Within PET-OMAD-S (machine-learned potential), MgScNO in P4/mmm is found to have a shear modulus (Hill average) of 141.2 GPa, a Young's modulus (Hill average) of 336.3 GPa, an elastic constant C11 of 373.4 GPa, an elastic constant C12 of 70.14 GPa, an elastic constant C13 of 101.5 GPa and an elastic constant C33 of 339.8 GPa.
Within PET-OMat-S (machine-learned potential), Pd2Zn3 in P-3m1, no. 164 is found to have a shear modulus (Hill average) of 27.79 GPa, a Young's modulus (Hill average) of 76.47 GPa, an elastic constant C11 of 147.6 GPa, an elastic constant C12 of 80.35 GPa, an elastic constant C13 of 68.95 GPa and an elastic constant C33 of 194.1 GPa.
ScAuOSe in Cmme was studied in MACE-MPA-0 (machine-learned potential), where its shear modulus (Hill average) equals 32.77 GPa, its Young's modulus (Hill average) equals 84.92 GPa, its Poisson's ratio (Hill average) equals 0.296, its longitudinal speed of sound in a polycrystal equals 3.747 km/s, its transverse speed of sound in a polycrystal equals 2.019 km/s and its elastic Debye temperature equals 259.0 K.
BaYAgSSe2 in Cmcm, no. 63 was studied in PET-MAD-S 1.6+D3(BJ) (machine-learned potential), where its shear modulus (Hill average) equals 29.40 GPa, its Young's modulus (Hill average) equals 74.07 GPa, its Poisson's ratio (Hill average) equals 0.260, its longitudinal speed of sound in a polycrystal equals 3.997 km/s, its transverse speed of sound in a polycrystal equals 2.277 km/s and its elastic Debye temperature equals 255.7 K.
Within DFT-PBEsol, AgAlS2 in P3m1, no. 156 is found to have a shear modulus (Hill average) of 35.75 GPa, a Young's modulus (Hill average) of 94.46 GPa, an elastic constant C11 of 135.5 GPa, an elastic constant C12 of 52.28 GPa and an elastic constant C13 of 58.45 GPa.
Within PBEsol0, Mg4CdZnO6 in Pm, no. 6 is found to have a shear modulus (Hill average) of 30.79 GPa, a Young's modulus (Hill average) of 84.15 GPa, a highest zone-centre vibration of the computed cell of 703.5 cm⁻¹, an energy of mixing from Mg5ZnO6 and Cd5ZnO6 in the P-4m2 structure of 9.752 meV/atom, a Poisson's ratio (Hill average) of 0.366 and a longitudinal speed of sound in a polycrystal of 6.527 km/s.
BeZnGe2As4 in I-42m, no. 121 was studied in PET-OMat-S (machine-learned potential), where its shear modulus (Hill average) equals 42.73 GPa, its Young's modulus (Hill average) equals 104.5 GPa, its elastic constant C11 equals 106.3 GPa, its elastic constant C12 equals 40.35 GPa, its elastic constant C13 equals 43.96 GPa and its elastic constant C33 equals 96.45 GPa.
Within SevenNet-l3i5 (machine-learned potential), ZnAlAsO in Pca21, no. 29 is found to have a shear modulus (Hill average) of 27.27 GPa, a Young's modulus (Hill average) of 73.10 GPa, a Poisson's ratio (Hill average) of 0.340, a longitudinal speed of sound in a polycrystal of 5.029 km/s, a transverse speed of sound in a polycrystal of 2.474 km/s and an elastic Debye temperature of 321.2 K.